Computed values

rhombohedral AlYO3 [R-3c], (0001) biaxial strain, ε∥ = +1.5%, ε⊥ = 0 | PBE0@PBE | theoretical E_gap 7.62 eV
AlV2C MAX phase [P63/mmc], +1% [0001] uniaxial strain | LDA | theoretical E_gap 0.00 eV [experiment: unstrained AlV2C (MAX phase, P63/mmc): band gap = 0 eV (a metal, no gap)]
monoclinic NiPd2PtGe4 [Pm], (001) biaxial strain, ε∥ = -4.5%, ε⊥ = 0 | r²SCAN | theoretical E_gap 0.00 eV
NbTa5 [Cmmm] | GGA-PBE | theoretical E_gap 0.00 eV